Computed values

Formula & Symmetry & Case & Method & Remark & γ$_{surf}$ [J/m²] \\
\hline
Ti3N2 & R-3c & (0001) surface, 9.5 Å film & WC & doubtful: it includes the strain energy of another functional's geometry & 3.2 \\
trigonal BaSi2 & P-3m1 & (11-20) surface, 10.2 Å film & PBE & - & 0.4 \\